## MoI4 adsorbed on Mo(110) already carrying 10.7 H adatoms per square nanometre, 1.12 nm² of surface per periodic cell
rev-vdW-DF2 results
remark: it may split as it lands
net Bader charge on the adsorbate: -0.84 e
work function change on adsorption: -0.03 eV
highest harmonic wavenumber of the adsorbate: 216 cm-1

## H2 adsorbed on Ru(0001) precovered with 1.9 cod per nm², 1.59 nm² cell, cod: 1,5-cyclooctadiene
rev-vdW-DF2 results
remark: an adsorbed state may be short-lived; only a state on top of the layer, and a chemisorbed one may have been missed
net Bader charge on the adsorbate: -0.02 e
work function change on adsorption: -0.03 eV
highest harmonic wavenumber of the adsorbate: 4200 cm-1

## SiH3Cl adsorbed on Si-terminated Mo3Si(110) precovered with 8.9 Si per nm², 1.35 nm² cell
rev-vdW-DF2 results
net Bader charge on the adsorbate: -0.04 e
work function change on adsorption: -0.06 eV
highest harmonic wavenumber of the adsorbate: 2191 cm-1

## CH3C-precovered Ir(111) (5.0 CH3C per nm²) with adsorbed Ir(CH2CHCH2)2(CH2CCH2), 1.61 nm² of surface per periodic cell
rev-vdW-DF2 results
net Bader charge on the adsorbate: -0.42 e
work function change on adsorption: -0.21 eV
highest harmonic wavenumber of the adsorbate: 3108 cm-1

## AlHF_ads on platinum (111)
rev-vdW-DF2 results
remark: some starts fell apart, so it may be short-lived
net Bader charge on the adsorbate: 0.74 e
work function change on adsorption (one adsorbate per 1.29 nm²): 0.26 eV
highest harmonic wavenumber of the adsorbate: 1841 cm-1

## BCl3 on hydroxylated α-Al2O3(1-102) (4.1 terminal OH, 4.1 bridging OH per nm²), molecularly adsorbed at 0.82 per nm²
r2SCAN+rVV10 results
net Bader charge on the adsorbate: -0.02 e
vacuum level shift on adsorption: 0.69 eV

## C2H5 on Rh(111) in the presence of preadsorbed Cp (1.9 × 10¹⁴ cm⁻²), 1.57 nm² of surface per periodic cell
rev-vdW-DF2 results
net Bader charge on the adsorbate: -0.15 e
work function change on adsorption: -0.04 eV
highest harmonic wavenumber of the adsorbate: 2954 cm-1

## cyclo[CH2CH2CH2CHCH2CH2CHCH] adsorbed on Al/Cu-terminated η2-CuAl(001) (axes b < c < a)
rev-vdW-DF2 results
net Bader charge on the adsorbate: -1.91 e
work function change on adsorption (one adsorbate per 1.23 nm²): 0.05 eV
highest harmonic wavenumber of the adsorbate: 2932 cm-1